Formula; System; Method; Remark; Result
scission of the Si-N bond of Si(NH2)2F-NHSiH3 (a Si3N4 model cluster) by H2F3⁻ in aqueous solution; 1 M etchant, 3 more waters treated explicitly, associative channel; r²SCAN-D4/SMD//B3LYP-D4; this method missed its lab check; "Gibbs free energy of the third intermediate (adduct) relative to the separated reactants at 25 °C -58.2 kJ mol⁻¹; Gibbs free energy of the fourth transition state (2 H transfers) relative to the separated reactants at 25 °C -51.7 kJ mol⁻¹; ΔG(separated reactants → adduct Int4) at 25 °C -69.8 kJ mol⁻¹; Gibbs free energy of the fifth transition state (2 H transfers) relative to the separated reactants at 25 °C -51.6 kJ mol⁻¹; ΔG of the fifth intermediate (adduct) vs. separated reactants at 25 °C -89.6 kJ mol⁻¹; Gibbs free energy of TS6 (Si-N bond cleavage) relative to the separated reactants at 25 °C -47.3 kJ mol⁻¹"
the aqueous cleavage of the Sn-O bond of Sn(CH3)(OH)2-OSn(OH)2CH3 (a cluster model of a tin-oxo resist) by HF; 3 further explicit waters, etchant at 1 mol/L, a path on which the metal first binds the new group; ωB97M-V/SMD//B3LYP-D4; "this method missed its lab check; includes the metal's uptake of water; the metal may hold too few waters; forms with a further bridge, which can be much lower, were left out"; "free energy of intermediate 3 with respect to the isolated reactants at 25 °C (bond not yet cleaved, metal bearing a new group other than water) -22.1 kJ mol⁻¹; ΔG of the product complex vs. separated reactants (25 °C) -23.1 kJ mol⁻¹"
Ge–Si bond oxidation reaction between Ge(SiH3)(OH)2-SiH3 (cluster representation of SiGe) and the aqueous H2O2/HF system; 1 mol dm⁻³ preassociated etchant, 3 further water molecules treated explicitly, oxidation in more than one elementary step; ωB97M-V/SMD//B3LYP-D4; this method missed its lab check; "Gibbs energy of the third intermediate relative to the separated reactants (with the bond broken and nothing in its place, 25 °C) 0.6 kJ/mol; Gibbs energy of the fourth intermediate relative to the separated reactants (with the bond broken and nothing in its place, 25 °C) 3.8 kJ/mol; Gibbs energy of the fifth transition state relative to the separated reactants (Ge-O forms and O-O breaks, 25 °C) 49.7 kJ/mol; ΔG of the product complex vs. separated reactants (25 °C) -446.3 kJ mol⁻¹"
aqueous Si-O scission with the HF/H3O⁺ pair as the etchant (Si(OH)3-OSi(OH)3 cluster for SiO2); 3 extra explicit H2O, [preassociated etchant] = 1 M, associative mechanism; ωB97M-V/SMD//B3LYP-D4; this method missed its lab check; "Gibbs free energy of the third intermediate (adduct) relative to the separated reactants at 25 °C 33.5 kJ mol⁻¹; ΔG of the product complex vs. separated reactants (25 °C) 9.7 kJ mol⁻¹"